Computed values

At the DFT-r2SCAN level, tetragonal Pd-Ag-Zn compound Pd4AgZn5 [P4/mmm, No. 123] shows a reflectance (450 nm) of 46 %, a reflectance (550 nm) of 60 %, a reflectance (633 nm) of 71 % and a reflectance (650 nm) of 73 %.